First-principles data

| Formula | System | Theory | Remark | Result |
|---|---|---|---|---|
| gas-phase ion-pair formation e⁻ + InEt2(hmds) → InEt(hmds)⁺ + C2H5⁻ + e⁻ | hmds: bis(trimethylsilyl)amido | PBE0-D3(BJ)//ωB97X-D3(BJ) | not checked against measurements | thermodynamic threshold (T = 0 K) 8.30 eV |
| gas-phase reaction FeI3 → FeI2 + I | - | ωB97M(2)//PBE0-D3(BJ) | - | BDE at 298 K 143.9 kJ mol⁻¹ |
| gas-phase protolysis MoH2Cp2 + HI → MoH2CpI + CpH | - | r²SCAN-D4//ωB97X-D3(BJ) | the same calculation in ωB97M-V missed its lab check on activation energies; the saddle lies below the separated products | activation enthalpy ΔH‡ at 298 K for the singlet pathway from isolated reactants 68.4 kJ mol⁻¹ |
| reaction Sc(N(CH3)2)2* + H* → Sc(N(CH3)2)* + HN(CH3)2* on Al/Sc-terminated Al3Sc(111) | - | harmonic transition-state theory on rev-vdW-DF2 | this method missed its lab check on barriers; the saddle is only one stage's, and another may be higher; DFT didn't follow the whole path | log10 of the forward rate coefficient in s⁻¹ per surface site at 200 °C, for unit coverages of the reactants 0.4; log10 of the forward rate coefficient in s⁻¹ per surface site at 300 °C, for unit coverages of the reactants 2.9; log10 of the forward rate coefficient in s⁻¹ per surface site at 400 °C, for unit coverages of the reactants 4.6; log10(k$_{rev}$/s⁻¹) at 300 °C, per site at unit coverages 10.2 |